Calculations on TiPdSi2 in P4/mmm (-1% biaxial strain in the (001) plane) with r²SCAN yield a density of states within about 0.2 eV of the Fermi level of 0.446 states/eV per atom, a mean Fermi velocity of 4.648 10⁵ m/s, an energy relative to the unstrained cell of 2.050 meV/atom and a mean in-plane stress, positive in tension of -2.507 GPa.

Calculations on MnBGe in P21/m with HSE06 (remark: doubtful) yield a calculated smallest direct gap of 0.640 eV.

With GGA-PBEsol, we obtain for ordered MgS0.6Se0.4 in Cm a mean electron effective mass of 0.22 m_e.

With r²SCAN, we obtain for a 2D slab of ordered SnSe0.5Te0.5 (-1.2% biaxial strain in its plane) an energy relative to the unstrained cell of 2.471 meV/atom and a mean in-plane stress, positive in tension of -1.306 N/m.

Calculations on Fe2Mn in C2/m (+1.5% uniaxial strain along [010]) with MEAM (force field) (remark: doubtful) yield a volume of 12.0 Å³/atom.

With MS-PBEl, we obtain for CaAuAs in P-6m2 (+2.4% uniaxial strain along [1-100]) a volume of 23.4 Å³/atom.

With PBEsol+SOC, we obtain for Pt2CoAl3 in P4/mmm a density of states within about 0.2 eV of the Fermi level of 0.516 states/eV per atom.

Calculations on TiW5Al2 in P-4m2 with SevenNet-l3i5 (machine-learned potential) (remark: without LO-TO splitting) yield a highest zone-center phonon frequency of 360 cm-1.